formula	symmetry	system	functional	result
LiIrSn2	Fm-3m	wavelength: 633, thickness: 10	PBEsol	average 700–1350 nm optical absorption per particle volume for a small spherical nanoparticle in water 7.9 μm² per μm³; avg. imaginary dielectric constant from band-to-band transitions (800–2500 nm) 16.4
FeB-type YNi	-	-	r2SCAN	average 700–1350 nm optical absorption per particle volume for a small spherical nanoparticle in water 4.8 μm² per μm³; average 400–700 nm optical absorption per particle volume for a small spherical nanoparticle in water 16.6 μm² per μm³
ZrWTc2	Fm-3m	-	r2SCAN	average 700–1350 nm optical absorption per particle volume for a small spherical nanoparticle in water 2.8 μm² per μm³; average 400–700 nm optical absorption per particle volume for a small spherical nanoparticle in water 7.0 μm² per μm³
CaPt2Si2	I4/mmm	wavelength: 633, thickness: 10	PBEsol	average 700–1350 nm optical absorption per particle volume for a small spherical nanoparticle in water 5.5 μm² per μm³; avg. imaginary dielectric constant from band-to-band transitions (800–2500 nm) 34.9
Cu2Au2Sn5	R3m	-	r2SCAN+rVV10	average 700–1350 nm optical absorption per particle volume for a small spherical nanoparticle in water 2.1 μm² per μm³; average 400–700 nm optical absorption per particle volume for a small spherical nanoparticle in water 7.7 μm² per μm³
LuNi2In7	I4/mmm	-	r2SCAN	average 700–1350 nm optical absorption per particle volume for a small spherical nanoparticle in water 4.1 μm² per μm³; average 400–700 nm optical absorption per particle volume for a small spherical nanoparticle in water 12.2 μm² per μm³
antiperovskite Ni3InC	-	-	r2SCAN	average 700–1350 nm optical absorption per particle volume for a small spherical nanoparticle in water 8.3 μm² per μm³; average 400–700 nm optical absorption per particle volume for a small spherical nanoparticle in water 17.5 μm² per μm³
Sn5Sb4Te3	P-3m1	-	r2SCAN+rVV10	average 700–1350 nm optical absorption per particle volume for a small spherical nanoparticle in water 1.9 μm² per μm³; average 400–700 nm optical absorption per particle volume for a small spherical nanoparticle in water 8.7 μm² per μm³
Ni2HgIn9	P6/mmm	-	r2SCAN	average 700–1350 nm optical absorption per particle volume for a small spherical nanoparticle in water 2.6 μm² per μm³; average 400–700 nm optical absorption per particle volume for a small spherical nanoparticle in water 9.9 μm² per μm³
β-NiZn	Pm-3m	-	r2SCAN	average 700–1350 nm optical absorption per particle volume for a small spherical nanoparticle in water 6.0 μm² per μm³; average 400–700 nm optical absorption per particle volume for a small spherical nanoparticle in water 28.3 μm² per μm³
Pd3Ga5Si	Imm2	-	r2SCAN	average 700–1350 nm optical absorption per particle volume for a small spherical nanoparticle in water 2.6 μm² per μm³; average 400–700 nm optical absorption per particle volume for a small spherical nanoparticle in water 19.3 μm² per μm³
Li2PtBi	F-43m	-	r2SCAN	average 700–1350 nm optical absorption per particle volume for a small spherical nanoparticle in water 10.9 μm² per μm³; average 400–700 nm optical absorption per particle volume for a small spherical nanoparticle in water 21.8 μm² per μm³
Sc2AlSi2	P4/mbm	-	r2SCAN	average 700–1350 nm optical absorption per particle volume for a small spherical nanoparticle in water 4.8 μm² per μm³; average 400–700 nm optical absorption per particle volume for a small spherical nanoparticle in water 10.8 μm² per μm³
PtSn4-type IrSn4	-	-	r2SCAN	average 700–1350 nm optical absorption per particle volume for a small spherical nanoparticle in water 4.2 μm² per μm³; average 400–700 nm optical absorption per particle volume for a small spherical nanoparticle in water 10.0 μm² per μm³
ZrTe	P63/mmc	-	r2SCAN+rVV10	average 700–1350 nm optical absorption per particle volume for a small spherical nanoparticle in water 7.7 μm² per μm³; average 400–700 nm optical absorption per particle volume for a small spherical nanoparticle in water 15.8 μm² per μm³
RbCdIn6	P4/mmm	-	r2SCAN+rVV10	average 700–1350 nm optical absorption per particle volume for a small spherical nanoparticle in water 3.4 μm² per μm³; average 400–700 nm optical absorption per particle volume for a small spherical nanoparticle in water 14.8 μm² per μm³
C15 YNi2	-	-	r2SCAN	average 700–1350 nm optical absorption per particle volume for a small spherical nanoparticle in water 4.2 μm² per μm³; average 400–700 nm optical absorption per particle volume for a small spherical nanoparticle in water 14.8 μm² per μm³
BaPt2Al2	P4/nmm	-	r2SCAN	average 700–1350 nm optical absorption per particle volume for a small spherical nanoparticle in water 4.7 μm² per μm³; average 400–700 nm optical absorption per particle volume for a small spherical nanoparticle in water 31.0 μm² per μm³
Pt2Si3	P63/mmc	-	r2SCAN	average 700–1350 nm optical absorption per particle volume for a small spherical nanoparticle in water 7.4 μm² per μm³; average 400–700 nm optical absorption per particle volume for a small spherical nanoparticle in water 16.2 μm² per μm³
RhPdSi	P-62m	wavelength: 633, thickness: 10	PBEsol	average 700–1350 nm optical absorption per particle volume for a small spherical nanoparticle in water 5.9 μm² per μm³; avg. imaginary dielectric constant from band-to-band transitions (800–2500 nm) 36.9
MgCuGa	Pnma	-	r2SCAN+rVV10	average 700–1350 nm optical absorption per particle volume for a small spherical nanoparticle in water 3.1 μm² per μm³; average 400–700 nm optical absorption per particle volume for a small spherical nanoparticle in water 11.9 μm² per μm³
BaNiIn2	Cmcm	-	r2SCAN	average 700–1350 nm optical absorption per particle volume for a small spherical nanoparticle in water 5.7 μm² per μm³; average 400–700 nm optical absorption per particle volume for a small spherical nanoparticle in water 26.6 μm² per μm³
SrRh4Ga6	P-6m2	-	r2SCAN	average 700–1350 nm optical absorption per particle volume for a small spherical nanoparticle in water 3.9 μm² per μm³; average 400–700 nm optical absorption per particle volume for a small spherical nanoparticle in water 19.2 μm² per μm³
Sc3SnB	Pm-3m	-	r2SCAN+rVV10	average 700–1350 nm optical absorption per particle volume for a small spherical nanoparticle in water 3.8 μm² per μm³; average 400–700 nm optical absorption per particle volume for a small spherical nanoparticle in water 11.7 μm² per μm³
germanium antimonide	P-3m1	-	r2SCAN+rVV10	average 700–1350 nm optical absorption per particle volume for a small spherical nanoparticle in water 0.8 μm² per μm³; average 400–700 nm optical absorption per particle volume for a small spherical nanoparticle in water 3.3 μm² per μm³
V2Ni	I4/mcm	-	r2SCAN	average 700–1350 nm optical absorption per particle volume for a small spherical nanoparticle in water 3.1 μm² per μm³; average 400–700 nm optical absorption per particle volume for a small spherical nanoparticle in water 9.0 μm² per μm³
Mg2PtSi	P63/mmc	-	r2SCAN	average 700–1350 nm optical absorption per particle volume for a small spherical nanoparticle in water 6.2 μm² per μm³; average 400–700 nm optical absorption per particle volume for a small spherical nanoparticle in water 13.8 μm² per μm³
SrRh4Zn6	P-6m2	wavelength: 633, thickness: 10	PBEsol	average 700–1350 nm optical absorption per particle volume for a small spherical nanoparticle in water 4.4 μm² per μm³; avg. imaginary dielectric constant from band-to-band transitions (800–2500 nm) 47.1
TiAuAl	P63/mmc	-	r2SCAN+rVV10	average 700–1350 nm optical absorption per particle volume for a small spherical nanoparticle in water 5.0 μm² per μm³; average 400–700 nm optical absorption per particle volume for a small spherical nanoparticle in water 17.0 μm² per μm³
ScTiNi2Si2	P21/m	-	r2SCAN	average 700–1350 nm optical absorption per particle volume for a small spherical nanoparticle in water 4.6 μm² per μm³; average 400–700 nm optical absorption per particle volume for a small spherical nanoparticle in water 15.3 μm² per μm³
Nb2Ni	I4/mcm	-	r2SCAN	average 700–1350 nm optical absorption per particle volume for a small spherical nanoparticle in water 3.4 μm² per μm³; average 400–700 nm optical absorption per particle volume for a small spherical nanoparticle in water 11.7 μm² per μm³
ScAlSi	Cmcm	-	r2SCAN	average 700–1350 nm optical absorption per particle volume for a small spherical nanoparticle in water 4.2 μm² per μm³; average 400–700 nm optical absorption per particle volume for a small spherical nanoparticle in water 11.8 μm² per μm³